First-principles data

At the DFT (PBEsol) level, Mn substituting for Ni in NiAl (Cmmm) (under +1.6% of biaxial strain in the (110) plane, 25% Mn) shows a lattice constant a of 4.011 Å, a b-axis length of 4.113 Å, a lattice parameter c of 2.909 Å, a ⟨d_NN⟩ (dopant site, 8-fold coordination) of 2.498 Å and a ΔV_atom/V_atom of 0.120 %.
At the DFT (r2SCAN) level, Pb substituting for Sn in ZrPtSn (F-43m) (1 in 16) shows a lattice constant a of 6.383 Å, a ⟨d_NN⟩ (dopant site, 4-fold coordination) of 2.814 Å and a ΔV_atom/V_atom of 0.250 %.
At the DFT (PBEsol) level, a Zn_Al center (site 3 of 3) in GaAl3O6 (R3) (1 in 12) shows a lattice constant a of 4.853 Å, a lattice parameter c of 13.19 Å, a ⟨d_NN⟩ (dopant site, 6-fold coordination) of 2.047 Å and a ΔV_atom/V_atom of 1.342 %.
According to DFT (PBEsol), a Sn_Al center (10-fold site) in Al4CuPt (R-3m) (1 in 16) has a lattice constant a of 4.135 Å, a lattice parameter c of 20.29 Å, a ⟨d_NN⟩ (dopant site, 10-fold coordination) of 2.814 Å and a ΔV_atom/V_atom of 1.865 %.